Simulation summary

With r2SCAN, we obtain for GaNiMgSc (space group F$\bar{4}$3m, #216) a lightness (L*) of 68, a color coordinate a* of 2, a CIE 1976 b* coordinate of 2 and a C*$_{ab}$ of 3.
With r2SCAN, we obtain for Hg$_{4}$BaF$_{12}$ (space group Im$\bar{3}$m, #229) a lightness (L*) of 20, a color coordinate a* of 31, a CIE 1976 b* coordinate of 20 and a C*$_{ab}$ of 37.